First-principles data

1. monoclinic WTaGeSi3 [Cm]: PET-MAD-S 1.6 (machine-learned potential) lowest zone-center optical phonon frequency (negative if imaginary) 142.9 cm^-1
2. monoclinic Cs3KAg2Bi2 [Pm]: HSE06@PBE theoretical band gap 1.22 eV
3. monoclinic Hf3TaTi2N6 [C2/m]: DFT-LDA theoretical band gap 0.00 eV
4. rhombohedral InGaAsSb [R3m], under biaxial strain of +1.5% in the (0001) plane, other dimensions fixed: GGA-PBE mean nearest-neighbor separation 2.611 Å, smallest first-neighbour distance of indium 2.717 Å, longest In–neighbour distance in the first coordination sphere 2.887 Å
5. In5P4As [R3m]: GFN1-xTB (tight binding) volume per atom 26.9 Å^3/atom
6. monoclinic IrCoNi6Si8 [Pm]: GGA-PBEsol electronic density of states near the Fermi level (within about 0.4 eV) 0.289 states/eV per atom
7. rhombohedral In2Ga5P7 [R3m]: GGA-PBE average electron effective mass 0.08 mₑ
8. Ga3AlSb4 [P-4m2]: DFT-LDA lowest zone-center optical phonon frequency (negative if imaginary) 47.47 cm^-1
9. TiIr2NiSi4 [Pm], +1.12% shear strain between [100] and [010]: revTPSS electronic density of states near the Fermi level (within about 0.2 eV) 0.552 states/eV per atom
10. Rb4PtPdC4 [P-3m1], +3% biaxial strain in the (0001) plane: r2SCAN+rVV10 theoretical band gap 1.29 eV
11. monoclinic Cs3GaP2 [C2/c]: PBE0@PBE theoretical band gap 2.43 eV
12. tetragonal Na4MgAu [I422], under biaxial strain of +3% in the (110) plane, other dimensions fixed: MACE-MPA-0 (machine-learned potential) ΔE vs. the undeformed cell 6.629 meV per atom, half-trace of the in-plane stress tensor (compression negative) 1.143 GPa